Calculated properties

With linear response in r²SCAN, we obtain for Y3C2 (space group P-3m1) an EPC constant λ calculated with r2SCAN of 0.17.
Calculations on Bi5ScO9 (space group Cm) with HSE06 hybrid DFT yield a calculated energy gap of 2.31 eV.
With r2SCAN meta-GGA, we obtain for La2Mn3Cu9As7 (space group P-6) an energy gain of noncollinear order over the lowest collinear state of 8.9 meV per magnetic atom, a non-collinear energy gain ΔE at fixed cell and atomic positions of 9.9 meV per magnetic atom, a stabilisation energy of non-coplanar magnetic order with respect to the lowest-energy planar or collinear order of 0.0 meV per magnetic atom, an energy gain of the lowest magnetic state found (collinear or noncollinear) over the trial's own order of 8.9 meV per magnetic atom, an angle between moments on the nearest non-collinearly aligned neighbours of 120 deg and a m_net per magnetic atom (spins free to rotate) of 0.00 Bohr magnetons.
Calculations on AsTeSe2 (space group P1) with diffusion Monte Carlo on cohesion (with LDA's fixed nodes) yield an E_coh (DMC) of 2.59 eV/atom.
With r2SCAN meta-GGA, we obtain for PrOs (space group Pnma) a heat of formation of -0.07 eV/atom.
With r2SCAN meta-GGA, we obtain for BaPbO2 (space group C2/c) a net magnetic moment μ of 0.00 μB per atom.
With r2SCAN meta-GGA, we obtain for CaCo3Si2 (space group Imma) a bulk modulus B of 144 GPa.
Calculations on Bi6Zn2Ru8O27 (space group C2) with r2SCAN meta-GGA yield a mass density of 8.14 g/cm3, an E_compound − E_competing phases of 44 meV per atom, an atomisation energy per atom of 4.56 eV/atom and a N(E_F) of 0.13 per eV per atom.
Calculations on NbRuBe4 (space group F-43m) with r2SCAN meta-GGA yield a shear modulus G of 144 GPa and a modulus of elasticity of 347 GPa.
With r2SCAN meta-GGA, we obtain for ThCoSi3 (space group I4mm) a shear modulus G of 78.7 GPa and a modulus of elasticity of 199 GPa.
With r²SCAN+rVV10, we obtain for Cd4SeS3 (space group Pmn21) a net magnetic moment μ of 0.00 μB per atom.
Experimentally, Bi2O3 (P21/c) has a band gap of 2.9 eV. With HSE06 hybrid DFT, we obtain for Bi2O3 (space group P-3m1) a calculated energy gap of 1.98 eV.
Calculations on Ti4H5 (space group P-42m) with r2SCAN meta-GGA yield a heat of formation of -0.45 eV/atom.
With r2SCAN meta-GGA, we obtain for Na4GeO4 (space group P-1) a heat of formation of -1.87 eV/atom.
Calculations on Mo4Fe4Si7 (space group I4/mmm) with r2SCAN meta-GGA yield a V/N of 12.6 A^3/atom.
With r²SCAN+rVV10, we obtain for Sr4As2O (space group I4/mmm) a mass density of 4.52 g/cm3, an E_compound − E_competing phases of -44 meV per atom and an atomisation energy per atom of 4.27 eV/atom.